Compound & System & Theory & Remark & Result \\
\hline
(110) surface of germanium with every outermost atom terminated by a single fluorine atom & etch step (*Ge)(*GeF)2GeF + H2O(g) → (*Ge)(*GeF)2Ge(OH) + HF(g) (H2O replacing F), 1.36 nm² surface cell & HSE06-D3(BJ)//r2SCAN+rVV10 & its k-points omit Γ, so the gap may be too wide & calculated thin-slab energy gap before the reaction step, taking surface states into account 2.43 eV; HOMO level of the slab before the etch step (E_vac = 0) -7.84 eV; energy of the lowest unoccupied state of the initial slab, referenced to vacuum -5.41 eV; calculated thin-slab band gap including surface states after the reaction step and removal of any gaseous product 2.41 eV; highest occupied energy level of the slab relative to vacuum after the reaction step and removal of any gaseous product -7.70 eV; position of the slab's lowest empty electronic level after the step and loss of any gaseous product (vacuum level set to zero) -5.29 eV \\
H2/Rh(100) & - & RPBE//rev-vdW-DF2 & the same calculation in rev-vdW-DF2 missed its lab check; some starts fell apart, so it may be short-lived & adsorption energy E_ads (negative = bound) 0.05 eV \\
bare Ta(110) & C atom (in C2H5Al; bonded to 3 H and Al) of reacted AlMe2Cl (split into C2H5Al (on Ta), H (on Ta) and Cl (on Ta)), coverage 0.81 per nm² & PBEsol ΔSCF on r2SCAN+rVV10 geometries & its lab check passed, but had no case like this; other products may be lower; a charge-transfer final state, so the main line may lie higher & C 1s core-level binding energy relative to E_F (calibrated against one experimental peak) 283.65 eV \\
the reaction Ni(CH2CHCH2)2* → Ni(CH2CHCH2)(CH2CCH2)* + H* on Si-terminated NiSi2(111) precovered with 7.8 Cl per nm² & 1.15 nm² cell & rev-vdW-DF2 & this method missed its lab check on clean surfaces' barriers; the surface itself rearranges; the layer rearranges into a higher form than its reference, and a lower one may exist & transition-state energy referenced to the vapor-phase reactant 1.90 eV \\
corundum (aluminum(III) oxide) & (Hf_{Al} + Hf_{Al}) complex, charge -1, spin 1/2, about Ci symmetry, nucleus: O with 3 Al at 1.83 to 1.97 Å and 1 Hf at 2.07 Å, 2.07 Å from the atom with the most spin, mean of 2 alike & r2SCAN on HSE06 geometries & - & oxygen-17 quadrupole coupling constant (QCC) 2.61 MHz; atomic spin population (Voronoi partitioning) 0.041 electrons \\
monolayer MoSe2 & etch step ClF3(g) → ClF2 (near the surface, with no covalent bond to it) + F (on 1 Se), where the ClF2 is held as an anion (ClF3 breaking its Cl-F bond), 1.51 nm² surface cell & transition-state theory on rev-vdW-DF2//r2SCAN+rVV10 & not checked against measurements & log10 of the reaction rate per free site in s⁻¹ from the gas phase at 1 Torr and 600 °C 4.3; log10(k/s⁻¹) for barrier crossing from the adsorbed state at 25 °C 10.8; log10(k/s⁻¹) for barrier crossing from the adsorbed state at 250 °C 11.6; log10(k/s⁻¹) for barrier crossing from the adsorbed state at 600 °C 12.1 \\
surface step Ni(PF3)4(ads) → Ni(PF3)3(ads) + PF3(ads) on Al/Ni-terminated NiAl(110) with a preadsorbed CH3 coverage of 2.4 nm⁻² & surface cell area 1.64 nm² & harmonic transition-state theory on RPBE//rev-vdW-DF2 & may be too fast, as any rise to the separated fragments isn't counted; the reactant is unbound in this method, so this means little & log10 k_fwd (s⁻¹) at 200 °C -2.9; log10 k_fwd (s⁻¹) at 300 °C -0.1; log10 k_fwd (s⁻¹) at 400 °C 1.9 \\
zincblende gallium monoarsenide & (Va_{Ga} + Si_{Ga}) complex, charge 0, spin 1, about C1 symmetry, nucleus: As with 3 Ga at 2.43 to 2.46 Å, 3.66 Å from the atom with the most spin & PBEsol on HSE06 geometries & the ground state is unsure & atomic spin population (Voronoi partitioning) 0.058 electrons \\
elemental silicon-I & (Va_{Si} + Se_{Si}) complex, minimum-energy configuration at every charge state & DD-r2SCAN & - & relaxation volume for q = +1, E_F at the VBM -10.3 Å3; charge-state +1 relaxation volume, Fermi level pinned to the conduction band edge -13.0 Å3; minimum dE_f/dε over defect orientations for biaxial tensile strain in the (001) plane, q = +1, E_F at the VBM 29 meV/%; maximum dE_f/dε over defect orientations for biaxial tensile strain in the (001) plane, q = +1, E_F at the VBM 183 meV/%; strain derivative of the defect formation energy for uniaxial stress along [110] (tensile strain positive), charge state +1, E_F at the VBM, minimum over defect orientations -22 meV/%; maximum strain derivative of the defect formation energy over orientations, uniaxial tension along [110], charge state +1, Fermi level at the VBM 193 meV/% \\
gaseous TaOF & name: fluorooxotantalum & CCSD(T)//ωB97X-D3(BJ) & not checked against measurements; lacks much of the ion's spin-orbit lowering & adiabatic EA 1.69 eV \\
CH3O* on dmbd-precovered Ru(0001) (1.3 dmbd/nm²) & 1.59 nm² cell, dmbd: 2,3-dimethylbutadiene & optB88-vdW//rev-vdW-DF2 & the same calculation in rev-vdW-DF2 missed its lab check on clean surfaces; the clean surface's cell may differ in width & ΔE_ads relative to the clean surface (positive = weaker adsorption) 0.15 eV \\
Si3H8* → SiH3SiH2SiH2* + H* step on Si-terminated CoSi2(111) at a 1,4-diisopropyl-1,4-diazabutadiene (iPr-dad) precoverage of 0.7 nm⁻² & 1.49 nm² cell, iPr-dad: 1,4-diisopropyl-1,4-diazabutadiene & harmonic transition-state theory on optB88-vdW//rev-vdW-DF2 & the same calculation in rev-vdW-DF2 missed its lab check on clean surfaces' barriers; an adsorbed state may be short-lived & lg(k_rev/s⁻¹) at 300 °C, site-normalised, unit coverages 1.6 \\